DFT results

- an isolated pair of neutral B and Y atoms, lowest electronic state found, positive if the Y end is positive: scalar-relativistic r²SCAN electric dipole moment at an internuclear distance of 0.9 Å 4.24 D, electric dipole moment at an internuclear distance of 1 Å 5.03 D, electric dipole moment at an internuclear distance of 1.1 Å 5.69 D, electric dipole moment at an internuclear distance of 1.2 Å 6.14 D, electric dipole moment at an internuclear distance of 1.3 Å 6.31 D, electric dipole moment at an internuclear distance of 1.4 Å 6.34 D
- α-cristobalite SiO2(101) with 4.9 single silanols per nm², band of the symmetric C-H stretch of CH3 bonded to C (2 modes per cell) at the reacting site after the step O-H* + Hf(MeCp)2Me(OMe) → O-Hf(MeCp)2(OMe)* + CH4, 1.6 nm² cell: DFT-PBEsol (remark: the product may have lower forms) mean bond length ⟨r⟩ of the stretching bonds 1.104 Å
- sp²-bonded amorphous BN with a single Sn interstitial, charge +2 e, most stable site in each amorphous cell, cell-averaged: DFT-r2SCAN (remark: this method missed its lab check; the glass is a bond-switching model) nearest-neighbour distance from Sn 2.09 Å
- bimolecular oxidative-addition reaction between Ru(CO)₃(g) and CH₃CH₂I(g) producing Ru(C₂H₅)I(CO)₃(g): ωB97M-V//ωB97X-D3(BJ) Eckart transmission coefficient for the highest-energy transition state at 100 °C 1, Eckart transmission coefficient for the highest-energy transition state at 200 °C 1, Eckart transmission coefficient for the highest-energy transition state at 300 °C 1, Eckart transmission coefficient for the highest-energy transition state at 400 °C 1
- substrate-free HfO₂ film 4 cation layers thick, cut parallel to the (110) plane of the non-polar Pbcn crystal, hkl relative to a 4.9 Å × 5.7 Å × 5.2 Å cell, unpassivated: one-shot HSE06 on r²SCAN+rVV10 orbitals and geometries (remark: not checked against measurements) surface energy σ (mean of both faces) 1.48 J/m², ΔE_tot w.r.t. the bulk P21/c phase 516.2 meV per cation, parent bulk phase energy with the monoclinic (P21/c) bulk set to zero 65.4 meV per cation
- polycrystalline θ-CuAl2 interconnect line with a 1 nm nonconducting liner, trench twice as deep as wide, 295 K, diffuse walls, grain length a third of the conductor's width: PBEsol + a Boltzmann-Landauer line model (remark: not checked against measurements; some of the line model's inputs missed their lab checks; the grain boundaries' resistance may not be converged) per-length wire resistance in a 12 nm wide trench 1540 Ω/μm
- the second transition state in the aqueous cleavage of the Ge-Si bond of Ge(SiH3)3-SiH3 (a cluster model of SiGe) by OH⁻, 3 further explicit waters, etchant at 1 mol/L, direct path with no adduct; at this point: H transfer: B3LYP-D4/C-PCM Ge–Si distance to the leaving group 4.045 Å, magnitude of the imaginary vibrational frequency 1238 cm⁻¹
- wz-Al₀.₇₅Sc₀.₂₅N:Ca,Zr with 2.08% Ca and 2.08% Zr as percentages of all cation sites, zero stress, single Al₃₄Sc₁₂ZrCaN₄₈ SQS, lowest-energy unconstrained switching path found, 48 f.u. reversed: DFT-r2SCAN (remark: not checked against measurements) polarisation switching barrier 71.6 meV per formula unit